SCAN+rVV10 predicts that Hf₂Zr₄AgAu in P4/mmm, #123 (remark: doubtful: it includes the strain energy of another functional's geometry) has an energy of mixing from HfZr2Ag and HfZr2Au in the P4/mmm structure of -4.719 meV/atom.